Calculated properties

| Formula | Symmetry | Case | Theory | Remark | Result |
|---|---|---|---|---|---|
| a-InGaZnO₄ (cooling rate 270 K/ps) | - | O atom (neighbours Zn at 1.98 Å (which has 4 O), Zn at 2.11 Å (3 O), In at 2.13 Å (6 O), In at 2.16 Å (5 O); 2.82 Å from the defect) at an O vacancy (charge 0; the missing O was bonded to 2 In and 1 Zn; nearest metals Zn at 1.7 Å, In at 1.8 Å, In at 2.3 Å, Ga at 3.2 Å and Ga at 3.2 Å) | r2SCAN ΔSCF | not checked against measurements; a learned potential made the glass | core-level O 1s binding-energy shift (relative to its element's mean in the defect-free film) -0.56 eV |
| a-InGaZnO (In:Ga:Zn = 2:1:1) | - | O atom (bonded to 2 In, 1 Ga and 1 Zn at 1.94 to 2.25 Å), quenched sample no. 6, free of defects | r2SCAN meta-GGA | such values missed their lab check; a learned potential made the glass; the sign means little, as η is near 1 | quadrupole coupling C_Q of ¹⁷O 1.98 MHz; field-gradient asymmetry η 0.90 |
| polar Pca2₁ phase of HfO₂ with 3.12 cat.% Ba and compensating vacancies on 1.56% of O sites | - | ε = +2% (biaxial), (111) film, Hf₃₁BaO₆₃ SQS supercell, uniform P reversal, spacer and polar layers trading places | HSE06 on r2SCAN+rVV10 geometries | - | theoretical band gap (at the transition state) 5.70 eV |
| monoclinic Hf₀.₅Zr₀.₅O₂, space group P21/c, doped with ytterbium (6.25% of cation sites) and containing 1.56% compensating oxygen vacancies | - | stress-free, Hf₁₅Zr₁₅Yb₂O₆₃ SQS supercell, one configuration | HSE06 hybrid DFT | not checked against measurements | shortest edge of the pseudocubic cell 5.159 Å; middle edge of the pseudocubic cell 5.190 Å; longest edge of the pseudocubic cell 5.325 Å |
| gaseous Mo(MeCp)(CO)(NO)⁻ | - | doublet, anion of: carbonyl(methylcyclopentadienyl)(nitrosyl)molybdenum | ωB97X-D3(BJ) | - | Hirshfeld spin population on the carbonyl ligand 0.02; Hirshfeld spin population on the nitrosyl ligand -0.12 |
| TiSi2 | Fddd | C54 structure, axes b < a < c, in compression along [001], other stresses relaxed | r2SCAN meta-GGA | - | transverse strain (perpendicular to the load and to [100], at 0.8% compressive strain) 0.2 %; transverse strain (perpendicular to the load and to [100], at 2% compressive strain) 0.5 %; transverse strain (perpendicular to the load and to [100], at 4% compressive strain) 1.1 %; transverse strain (perpendicular to the load and to [100], at 6% compressive strain) 1.9 %; transverse strain (perpendicular to the load and to [100], at 8% compressive strain) 2.9 %; transverse strain (perpendicular to the load and to [100], at 10% compressive strain) 3.9 % |
| electron-induced heterolytic cleavage SnH(NH₂) → Sn(NH₂)⁺ + H⁻ in the gas phase | - | - | ωB97M-V//ωB97X-D3(BJ) | not checked against measurements | thermochemical threshold energy at 0 K 8.52 eV |
| In₂O₃ (amorphous) | - | O atom (bonded to 4 In; 3.88 Å from the defect) at an O vacancy holding two H (charge 0; as two H on metals; the missing O was bonded to 4 In; nearest metals In at 2.1 Å, In at 2.4 Å, In at 2.7 Å, In at 2.8 Å and In at 3.5 Å) | HSE06 on r2SCAN geometries | such values missed their lab check; a learned potential made the glass; includes a lasting rearrangement of the glass | quadrupole coupling C_Q of ¹⁷O -2.20 MHz |
| monoclinic zirconium dioxide | P2₁/c, #14 | aluminum substitutional on zirconium (Al_{Zr}), M_tot = 2 μ_B at q = +1, M_tot = 1 μ_B at q = 0 | r2SCAN + one-dimensional multiphonon theory with HSE06 coupling | the same atoms are lower as another defect; the host also self-traps holes; from an extrapolated curve; such values missed their lab check badly, and real capture can be far faster | direct multiphonon capture cross-section at 300 K (hole capture at charge 0) 1.1e-17 cm² |
| interstitial F at the Σ3 (111)[11̄0] symmetric tilt grain boundary in NiAl with the CsCl structure | - | 1 solute atom per 0.57 nm² | r2SCAN meta-GGA | not checked against measurements | segregation energy from an interstitial site in bulk NiAl (negative if bound) (most stable site) -1.43 eV |
| amorphous Si3N4 with 4.3 NH2 and 4.3 NH per nm² | - | H2O adsorbed on a full inhibitor layer of benzotriazole (bound by benzotriazole + NH2* → C6H4N3* + NH3; 3.4 per nm²), 1.16 nm² cell | transition-state theory on ωB97M-V//r2SCAN+rVV10 | r2SCAN+rVV10 missed its lab check on layers' densities and losses; one patch of a glass that a learned potential made; the slab has a lower form | Arrhenius activation energy of molecular desorption (250 °C) 0.48 eV; log10 of the rate constant of molecular desorption in s⁻¹ (150 °C) 9.9; log10 of the rate constant of molecular desorption in s⁻¹ (250 °C) 11.1; log10 of the rate constant of molecular desorption in s⁻¹ (350 °C) 11.8; log10 of the rate constant of molecular desorption in s⁻¹ (450 °C) 12.3 |
| quartz (silica) | P3₂21, #154 | complex of a carbon substitutional on silicon and a phosphorus substitutional on silicon (C_{Si}–P_{Si}), charge 0, spin 1/2, about C1 symmetry, nucleus: O with 1 C at 1.35 Å and 1 Si at 1.61 Å, 1.35 Å from the atom with the most spin | HSE06 hybrid DFT | this charge is never the stable one | isotropic ¹⁷O hyperfine coupling a -51.3 MHz; axial ¹⁷O hyperfine coupling b (A∥ = a + 2b) -14.9 MHz; quadrupole coupling eQVzz/h of ¹⁷O -10.1 MHz; field-gradient asymmetry η 0.04; net spin on the atom (in its Voronoi cell) 0.087 electrons; net s spin on the atom (in its PAW sphere) 0.005 electrons |
| the reaction Rh(EtCp)(chd)* + O* → Rh(EtCp)* + cyclo[CH(O)CH2CH2CHCHCH]* on Rh(111) | - | chd: 1,3-cyclohexadiene | harmonic transition-state theory on rev-vdW-DF2 | this method missed its lab check on barriers; the path may rise further; only an estimate, as no saddle converged | log10 of the forward rate constant in s⁻¹ (200 °C, per site at unit coverages) 5.7; log10 of the forward rate constant in s⁻¹ (300 °C, per site at unit coverages) 6.9; log10 of the forward rate constant in s⁻¹ (400 °C, per site at unit coverages) 7.8; log10 of the backward rate constant in s⁻¹ (300 °C, per site at unit coverages) -6.3 |
| a-InGaZnO (In:Ga:Zn = 1:1:2) | - | In atom (bonded to 6 O; to 5 O without the defect; 2.69 Å from the defect) at interstitial H (charge +1; as a hydroxyl; nearest metals Zn at 2.3 Å, Zn at 2.6 Å, Zn at 2.6 Å, In at 2.7 Å and In at 2.8 Å) | HSE06 on r2SCAN geometries | such values missed their lab check, which had only other elements; a learned potential made the glass | quadrupole coupling C_Q of ¹¹⁵In 180 MHz |
| P replacing one Se atom in isolated 1L puckered SnSe | - | - | r2SCAN+rVV10 with spin–orbit coupling | a shallow level, mostly set by the cell's size; depends on the cell's size; such values missed their lab check | transition level above valence band (0/-1) 0.27 eV; transition level below conduction band (0/-1) 1.03 eV; transition level relative to the vacuum level (0/-1) -4.37 eV |
| 4H-SiC | P63mc | Si on C's site, on the quasi-cubic site of C, net spin 1 μB at charge +1 and 0 μB at charge 0 | HISS | such barriers missed their lab check, and real ones can be far lower | Marcus capture barrier (hole capture at charge 0) 0.00 eV |
| HF-exposed hydroxylated m-HfO₂(001) (starting surface 7.6 bridging OH/nm², HF uptake 3.8 per nm²) | - | A = 1.05 nm² per surface cell | r2SCAN+rVV10 | from a provisional projection | mean ICOHP of the intact back bonds to O before the modification (surface Hf bonded to 1 F of the added atoms) -5.05 eV; mean ICOHP of the intact back bonds to O after the modification (surface Hf bonded to 1 F of the added atoms) -4.31 eV |
| Cu₂SnTe₃ | Imm2, #44 | r2SCAN-optimized geometry with lattice parameters a < c < b | LAK | without dispersion, so weakly bound layers or chains may lie too far apart; its Fermi surface is small, so slight doping could change this greatly; it has a gap, or nearly one, in some functional, so may be no metal | mean Fermi velocity 3.39 ×10⁵ m/s |
| amorphous SiBCN (hydrogen content 8 at.%, cell composition Si₂₈B₂₄N₅₄C₈H₁₀) | - | reaction B-N + H2 → B-H + H-N of one molecule with one B-N bond, at the bond with the lowest-energy activated complex found | r2SCAN+rVV10 | barely checked against measurements; the glass is a bond-switching model; this glass's gap and easiest reactions may be those of defects; probably about 0.2 eV too low, to judge by coupled cluster on molecules | activation barrier (from the molecule's lowest state beside the bond) 0.79 eV |
| a-InGaZnO (In:Ga:Zn = 3:1:1) | - | O atom (neighbours Ga at 1.83 Å (which has 4 O), Zn at 2.05 Å (4 O), In at 2.15 Å (6 O); H at 2.27 Å; 2.27 Å from the defect) at interstitial H (charge 0; as H on metal; nearest metals In at 1.9 Å, Ga at 2.0 Å, Zn at 2.4 Å, In at 3.5 Å and Zn at 3.6 Å) | LAK on r2SCAN geometries | a learned potential made the glass; the structure isn't a minimum in HSE06; this form is never the stable one in HSE06 | isotropic ¹⁷O hyperfine coupling -21.6 MHz; principal ¹⁷O hyperfine value (smallest in size) -8.7 MHz; principal ¹⁷O hyperfine value (middle in size) -9.3 MHz; principal ¹⁷O hyperfine value (largest in size) -46.9 MHz |
| fragmentation of a free WF molecule into atomic tungsten and the F⁻ anion upon electron capture | - | - | PBE0-D3(BJ)//ωB97X-D3(BJ) | not checked against measurements; a ground state's spin is unsure | thermochemical threshold energy at 0 K 2.03 eV |
| S substituting for Sc at the Σ11 (113)[1-10] symmetric tilt grain boundary in L12 Al3Sc | - | number of solute atoms per unit GB area = 1.81 nm⁻² | r2SCAN + Landauer transport | this method missed its lab check on pure metals' clean boundaries; may not be converged | specific resistance added to the clean boundary's 0.21 fΩ m²; specific resistance 1.94 fΩ m²; mean electron reflection probability 52.7 %; Landauer conductance per area 0.2711 ×10¹⁵ S/m² |
| the gas-phase dissociative electron attachment e⁻ + Rh(CO) → Rh⁻ + CO | - | - | B2GP-PLYP-D3(BJ)//ωB97X-D3(BJ) | not checked against measurements; an atom's spin-orbit lowering may be too small | thermochemical threshold energy at 0 K 1.37 eV |
| amorphous Al₂O₃/amorphous In₃GaZn₂O₈ heterostructure | - | In atom (bonded to 5 O at 2.06 to 2.33 Å; 2.2 Å from the defect's centre; 1.1 Å into the amorphous In3GaZn2O8 from the interface) at an O vacancy with added 2 H (charge +4; 0.3 Å into the amorphous In3GaZn2O8 from the interface) in a stack | HSE06 hybrid DFT | one small model of the interface; includes a wider rearrangement of the stack; the passivant doesn't stay bonded at the defect; a lower structure may be missing | intrinsic-atomic-orbital (IAO) charge of In (ground state) 1.25 e |
| c-silicon | - | vacancy (V_{Si}), charge +1, spin 1/2, about D2d symmetry, nucleus: Si with 4 Si at 2.35 to 2.37 Å, 5.96 Å from the atom with the most spin, mean of 8 alike | r2SCAN on HSE06 geometries | the ground state is unsure; may not be the lowest state of this charge; not fully relaxed; not the lowest state that a search found | net spin on the atom (in its Voronoi cell) 0.008 electrons |
| Cu₂Al₃ | P3̄m1, #164 | vacancy-mediated Cu self-diffusion jump, d = 4.1 Å, Δ(x, y, z) = (1, 1, 0) in fractional coordinates | PBEsol + a wind-force scattering model | the same calculation in r2SCAN missed its lab check; the jump passes through an intermediate minimum | electron-wind coefficient K, the wind's effective charge times the resistivity (negative if pushed along the electron flow) (current along the jump) -91 μΩ cm |
| 2H-tungsten diselenide | P6₃/mmc, #194 | rhodium substitutional on tungsten (Rh_{W}), at the chemical-potential limit giving the lowest formation energy, Δμ(Rh) = -0.5 eV, Δμ(W) = -0.76 eV (elemental references) | r2SCAN+rVV10 with HSE06 band edges | not checked against measurements | formation energy with Fermi level at valence band top (charge +2) 2.05 eV; formation energy with Fermi level at valence band top (charge +1) 2.03 eV; formation energy with Fermi level at valence band top (charge 0) 2.58 eV; formation energy with Fermi level at valence band top (charge -1) 3.40 eV; formation energy with Fermi level at valence band top (charge -2) 4.78 eV; formation energy with Fermi level in mid gap 2.58 eV |
| the Σ33 (225)[1-10] symmetric tilt grain boundary in rock-salt TiN | - | - | r2SCAN meta-GGA | - | radius of the largest interstitial hole, to the nearest nucleus 2.01 Å |
| a-HfO₂ on monolayer WSe₂ | - | Hf atom (bonded to 8 O at 1.93 to 2.74 Å; 1.9 Å from the defect's centre; 2.9 Å into the amorphous HfO2 from the interface) at an O dangling bond (backed by two Hf) (charge -1; 1.5 Å into the amorphous HfO2 from the interface) in a stack | HSE06 ΔSCF on HSE06+D3(BJ) geometries | atoms' shifts narrowly missed their lab check; one small model of the interface; the frozen core made Hf's shifts 21% too large in test molecules | core-level Hf 4f binding-energy shift (relative to the same atom without the defect) -0.59 eV |
| tungsten | Im3̄m, #229 | bound vacancy–sulfur pair, vacancies in thermal equilibrium, H₂S and H₂ partial pressures of 1 bar each, neglecting compound formation | r2SCAN+rVV10 on rescaled r2SCAN geometries | not checked against measurements | log10 of the solubility in S atoms per host atom (100 °C) -37.2; log10 of the solubility in S atoms per host atom (400 °C) -21.2; log10 of the solubility in S atoms per host atom (800 °C) -13.6 |
| gas-phase electron-impact dissociative ionization e + C₂F₅CH=CH₂ → CH₂CHCF₂CF₂⁺ + F + 2e | - | parent molecule: 3,3,4,4,4-pentafluoro-1-butene | B2GP-PLYP-D3(BJ)//ωB97X-D3(BJ) | this method's mean absolute error is over its lab check's limit | thermochemical threshold energy at 0 K 13.60 eV |
| S interstitial at the asymmetric Σ75 (3 4̄ 0)/(2 1̄1 10) grain boundary in bcc Mo (52.2°) | - | 93 sites prescreened with a machine-learned potential, this one at rank 31 from the most stable, 0.67 solute atoms per square nanometre | RPBE | not checked against measurements; the solute changed the boundary's structure | segregation energy from its most stable site in bulk Mo (negative if bound) -1.31 eV |